{"formula": "Hf2Zr2S5Se3", "sg": "Pm", "case": "neutral Se vacancy (site 3 of 3), 24-atom cell, from the pure elements", "xc": "rVV10", "formation enthalpy [eV]": 3.3}
{"formula": "Sc2RhGeSi", "sg": "C2/m", "case": "point defect V_{Ge}⁰, 30-atom cell, μ_i = μ_i(pure element)", "xc": "HSE06 hybrid DFT", "remark": "doubtful: it includes the strain energy of another functional's geometry", "formation enthalpy [eV]": 3.2}